First-principles data

With LAK on r2SCAN geometries, we obtain for a Zn atom (bonded to 4 O; 3.87 Å from the defect) at an O vacancy holding one H (charge -1; as H on metal; the missing O was bonded to 2 In and 1 Ga; nearest metals Ga at 1.8 Å, In at 2.2 Å, Zn at 2.7 Å, Ga at 3.0 Å and In at 3.2 Å) in low-density a-InGaZnO$_{4}$ (ρ = 4.75 g/cm³) (remark: such values missed their lab check; a learned potential made the glass; it may ionize in a larger cell; metals trap two of the electrons, and in HSE06 such forms are almost never as stable as charge +1) an electric quadrupole interaction constant C_Q(⁶⁷Zn) of 16.6 MHz.